At the r2SCAN + transition-state theory with r2SCAN vibrations level, orthorhombic Al-Re compound Al6Re (Cmcm, no. 63) (no deviation from stoichiometry) (remark: this method missed its lab check on diffusion in compounds; a lower path may exist) shows an Ea of the net-transport (non-tracer) diffusivity of Re along a at 300 °C of 3.93 eV, a log10 of the mass-transport (non-tracer) diffusion coefficient of Re along the a axis in cm²/s at 100 °C of -51.5, a log10 of the mass-transport (non-tracer) diffusion coefficient of Re along the a axis in cm²/s at 300 °C of -33.1, a log10 of the mass-transport (non-tracer) diffusion coefficient of Re along the a axis in cm²/s at 400 °C of -27.9, a pre-exponential term D0 of Re diffusion along [100] (net transport, not tracer) of 30 cm²/s and an a-axis diffusion activation volume of Re for net transport, not tracer diffusion of -0.99 atomic volumes.